| Compound | Symmetry | Case | Functional | Remark | Result |
|---|---|---|---|---|---|
| tetragonal Pd4NiAlP | P4/mmm | Zn dopant on a Pd site (ZnPd), 1-in-16 replacement | HSE06 | - | average DOS within approximately ±0.4 eV of the Fermi level 0.228 states/eV per atom |
| tetragonal Mn2AlZn | P4/mmm | - | SOGGA | doubtful: it includes the strain energy of another functional's geometry | alloy formation enthalpy from the P4/mmm parent compounds MnAl and MnZn -19.05 meV/atom |
| Ir2AgZn9 | P4/mmm | Cd substituting for Zn (site 1 of 4), 1 in 36 | HSE06 | - | average DOS within approximately ±0.4 eV of the Fermi level 0.230 states/eV per atom |
| Pt4Ni3Sn | I4/mmm | (100) surface, 5.8 Å film | HSE06 | - | theoretical electronic band gap 0.00 eV |
| cubic ScWCr4 | F-43m | neutral Sc-on-Cr antisite (ScCr), 24-atom supercell | PBEsol | - | average DOS within approximately ±0.4 eV of the Fermi level 0.641 states/eV per atom |
| MgZnO2 | I-42d | neutral O vacancy, under +0.75% of biaxial strain in the (001) plane, 32-atom cell, from the pure elements | HSE06 | doubtful: it includes the strain energy of another functional's geometry | formation enthalpy 5.03 eV |
| monoclinic Y3Sc7 | C2/m | - | HSE06 | - | theoretical electronic band gap 0.00 eV |
| trigonal VCo2NiSi5 | P3m1 | - | BEEF-vdW | - | average DOS within approximately ±0.2 eV of the Fermi level 0.256 states/eV per atom |
| tetragonal NbNiSi | P4/nmm | Ga dopant on a Si site (GaSi), 1-in-8 replacement | r2SCAN+rVV10 | - | average DOS within approximately ±0.4 eV of the Fermi level 0.672 states/eV per atom |
| triclinic LiHAlPO5 | P-1 | neutral Al vacancy defect (VAl) (site 1 of 2), 36-atom supercell | LDA | - | total magnetic moment per cell 2.999 μB |
| tetragonal CaPtAl | P4/nmm | (100) face, 10.5 Å slab | rev-vdW-DF2 | - | average DOS within approximately ±0.2 eV of the Fermi level 0.583 states/eV per atom |
| orthorhombic TaV2Ge6 | C222 | (001) face, 6.6 Å slab | HSE06 | - | magnetic moment per atom 0.58 μB/atom |
| BeCu | Pm-3m | Fe substituting for Be, 1 in 16 | LDA | - | average DOS within approximately ±0.4 eV of the Fermi level 0.303 states/eV per atom; total magnetic moment per cell 0.053 μB; maximum atom-resolved spin moment 0.073 μB; spin polarisation near the Fermi level -20.51 % |
| hexagonal BaPtTe | P6_3/mmc | Cu dopant on a Pt site (CuPt), 1-in-8 replacement | HSE06 | - | theoretical electronic gap between occupied and empty levels 0.000 eV |
| orthorhombic Ba3Sr | Cmcm | (001) face, 10.3 Å slab | r2SCAN+SOC | - | work function 2.43 eV |
| triclinic Y3Sb | P1 | neutral Y self-interstitial (Y_i), yttrium-rich, 32 atoms/cell | PBEsol | - | formation enthalpy 2.00 eV |
| tetragonal TaNiGa | I4mm | - | PBEsol | - | average DOS within approximately ±0.2 eV of the Fermi level 0.518 states/eV per atom; average Fermi velocity 4.711 10⁵ m/s; Voigt–Reuss–Hill shear modulus 78.69 GPa; isotropic Young's modulus in the Voigt–Reuss–Hill (VRH) scheme 208.2 GPa; elastic tensor component C11 280.6 GPa; elastic tensor component C12 145.6 GPa |
| orthorhombic Ag10Au2AlSn3 | Pmm2 | dopants on nearby sites | WC | doubtful: it includes the strain energy of another functional's geometry | pair interaction energy (negative = attractive) 0.088 eV |
| monoclinic CaPt2Zn | C2/m | neutral H interstitial (H_i), 36-atom host supercell, chemical potentials taken from the elemental phases | HSE06 | doubtful: it includes the strain energy of another functional's geometry | formation enthalpy 0.13 eV |
| monoclinic LaNiAl | P2_1/c | - | PBEsol | - | average DOS within approximately ±0.4 eV of the Fermi level 0.629 states/eV per atom |
| trigonal InGaAl4P6 | P3m1 | neutral Al-on-In antisite (AlIn), 48-atom host supercell, chemical potentials taken from the elemental phases | PBEsol | - | formation enthalpy -0.97 eV |
| tetragonal WMo8 | I4/mmm | (100) face, 9.4 Å slab | optPBE-vdW | doubtful: it includes the strain energy of another functional's geometry | surface energy per unit area 3.25 J/m² |
| tetragonal Pd4Se | P-42_1c | - | MS0 | - | average DOS within approximately ±0.4 eV of the Fermi level 0.536 states/eV per atom |
| monoclinic Pt2S2SeTe | P2/m | neutral Pt vacancy defect (VPt) (next to 4 S and 2 Se), 24-atom host supercell, chemical potentials taken from the elemental phases | optB88-vdW | doubtful: it includes the strain energy of another functional's geometry | formation enthalpy 2.00 eV |
| rhombohedral Cd4SnS4Se | R3m | (11-20) face, 7.8 Å slab | TASK | - | electron affinity χ 3.51 eV |
| monoclinic Ni3AgSn3 | Cm | (010) face, 8.2 Å slab | r2SCAN | - | work function 4.46 eV |
| L12 YbIn3 | - | (111) face, 7.9 Å slab | r2SCAN+SOC | - | average DOS within approximately ±0.2 eV of the Fermi level 2.224 states/eV per atom |
| tetragonal Mn3Co4Al | I4/mmm | neutral Mn-on-Co antisite (MnCo), 32-atom supercell | r2SCAN | doubtful: the result may have an error that comes from the set-up or the analysis | average outward displacement of the defect's nearest neighbors 0.036 angstrom |
| trigonal MgZn3S2Te2 | P3m1 | neutral Te vacancy defect (VTe) (site 1 of 4), 48-atom host supercell, chemical potentials taken from the elemental phases | r2SCAN | - | formation enthalpy 3.27 eV |
| monoclinic V8Cr3W | C2/m | - | SevenNet-l3i5 (machine-learned potential) | - | V/N 13.1 Å^3/atom |
| monoclinic Cd5ZnS5Te | Cm | neutral S vacancy defect (VS) (site 5 of 5), 36-atom host supercell, chemical potentials taken from the elemental phases | PBEsol | - | formation enthalpy 2.76 eV |
| tetragonal VRh | P4/mmm | (110) face, 21.0 Å slab | r2SCAN+rVV10 | - | work function 4.71 eV |